When Pd5Sr4P5 (Cmcm) is calculated with r2SCAN meta-GGA, the reflectivity at 450 nm is 35 %, the reflectivity at 550 nm is 37 %, the reflectivity at 633 nm is 41 % and the reflectivity at 650 nm is 41 %.
When Zn2AuAgBa (Imm2) is calculated with r2SCAN meta-GGA, the reflectivity at 450 nm is 64 %, the reflectivity at 550 nm is 62 %, the reflectivity at 633 nm is 71 % and the reflectivity at 650 nm is 72 %.
We ran r2SCAN meta-GGA on ZrNiPd (C2/m) and found that its reflectivity at 450 nm is 47 %, its reflectivity at 550 nm is 42 %, its reflectivity at 633 nm is 42 % and its reflectivity at 650 nm is 42 %.
When PtLaGe (P-6m2) is calculated with r2SCAN meta-GGA, the reflectivity at 450 nm is 37 %, the reflectivity at 550 nm is 40 %, the reflectivity at 633 nm is 54 % and the reflectivity at 650 nm is 54 %.
We ran r2SCAN meta-GGA on CaAu2Sn (P63/mmc) and found that its reflectivity at 450 nm is 47 %, its reflectivity at 550 nm is 52 %, its reflectivity at 633 nm is 65 % and its reflectivity at 650 nm is 68 %.
We ran r2SCAN meta-GGA on Zn4Mg2Ba3 (C2/m) and found that its reflectivity at 450 nm is 54 %, its reflectivity at 550 nm is 61 %, its reflectivity at 633 nm is 67 % and its reflectivity at 650 nm is 68 %.
We ran r2SCAN meta-GGA on Y2PdPt3In2 (P3m1) and found that its reflectivity at 450 nm is 42 %, its reflectivity at 550 nm is 47 %, its reflectivity at 633 nm is 55 % and its reflectivity at 650 nm is 57 %.
We ran r2SCAN meta-GGA on Zr8La (I4/mmm) and found that its reflectivity at 450 nm is 57 %, its reflectivity at 550 nm is 60 %, its reflectivity at 633 nm is 63 % and its reflectivity at 650 nm is 64 %.
When InRuY2 (P4/mmm) is calculated with r2SCAN meta-GGA, the reflectivity at 450 nm is 49 %, the reflectivity at 550 nm is 50 %, the reflectivity at 633 nm is 51 % and the reflectivity at 650 nm is 52 %.
We ran r2SCAN meta-GGA on SnInIrBa (R3m) and found that its reflectivity at 450 nm is 37 %, its reflectivity at 550 nm is 50 %, its reflectivity at 633 nm is 57 % and its reflectivity at 650 nm is 58 %.
We ran r2SCAN meta-GGA on Sr2Pd3In (R-3m) and found that its reflectivity at 450 nm is 49 %, its reflectivity at 550 nm is 54 %, its reflectivity at 633 nm is 64 % and its reflectivity at 650 nm is 65 %.
We ran r2SCAN meta-GGA on Ta2Nb5Ni6 (R-3m) and found that its reflectivity at 450 nm is 58 %, its reflectivity at 550 nm is 59 %, its reflectivity at 633 nm is 59 % and its reflectivity at 650 nm is 60 %.